gas-phase negative ion formation via e⁻ + PBr3 → PBr2⁻ + Br by CCSD(T)//ωB97X-D3(BJ) (remark: not checked against measurements) → 0 K thermochemical limit for the reaction 0.64 eV
gas-phase dissociative ionization e⁻ + MoCp2(NH2) → MoCp(NH2)⁺ + Cp + 2 e⁻ by r2SCAN-D4//ωB97X-D3(BJ) (remark: not checked against measurements) → 0 K thermochemical limit for the reaction 9.25 eV
the gas-phase dissociative electron attachment e⁻ + W(CO)(NO) → W(NO)⁻ + CO by B2GP-PLYP-D3(BJ)//ωB97X-D3(BJ) (remark: not checked against measurements; spin-contaminated; a ground state's spin is unsure) → 0 K thermochemical limit for the reaction 0.08 eV
gas-phase dissociative ionization e⁻ + ZrEtCl3 → ZrEtCl2⁺ + Cl + 2 e⁻ by ωB97M-V//ωB97X-D3(BJ) (remark: not checked against measurements) → 0 K thermochemical limit for the reaction 11.85 eV
Zr⁻ formation from gaseous Zr(NH2) by electron attachment with loss of neutral NH2 by PBE0-D3(BJ)//ωB97X-D3(BJ) (remark: not checked against measurements; a ground state's spin is unsure; an atom's spin-orbit lowering may be too small) → 0 K thermochemical limit for the reaction 3.40 eV
the gas-phase ion-pair formation e⁻ + Ti(NEt2)2 → Ti(NEt2)⁻ + NEt2⁺ (rearranged) + e⁻ by ωB97M-V//ωB97X-D3(BJ) (remark: not checked against measurements) → 0 K thermochemical limit for the reaction 7.82 eV
gas-phase ion-pair formation e⁻ + SiH2F(NsBu2) → SiHF(NsBu2)⁺ + H⁻ + e⁻ by r2SCAN-D4//ωB97X-D3(BJ) (remark: not checked against measurements) → 0 K thermochemical limit for the reaction 9.29 eV
gas-phase ion-pair formation e⁻ + Me2NNH2 → (CH3)2NNH⁺ + H⁻ + e⁻, parent molecule: 1,1-dimethylhydrazine by PBE0-D3(BJ)//ωB97X-D3(BJ) (remark: not checked against measurements) → 0 K thermochemical limit for the reaction 9.25 eV